Formula & Space group & Method & Surface energy per unit area [J/m²] \\
\hline
(210) Ca$_{3}$CdTe$_{4}$ surface & P$\bar{4}$3m, no. 215 & r2SCAN & 0.43 \\